Simulation summary

A Zn atom (with a share of the trapped electrons; neighbours O at 1.99, 2.02 and 2.15 Å; nearest metal Ga at 2.44 Å; 2.67 Å from the defect) at an O vacancy holding one H (charge -1; as H on metal; the missing O was bonded to 2 In and 1 Zn; nearest metals In at 2.0 Å, In at 2.1 Å, Zn at 2.7 Å, Zn at 3.5 Å and In at 3.6 Å) in amorphous InGaZnO4 of low density (5.53 g/cm³) was studied in r²SCAN (remark: such values missed their lab check; a learned potential made the glass; it may ionize in a larger cell; metals trap two of the electrons, and in HSE06 such forms are almost never as stable as charge +1), where its ⁶⁷Zn NQCC (C_Q) equals 37.8 MHz and its η_Q equals 0.11.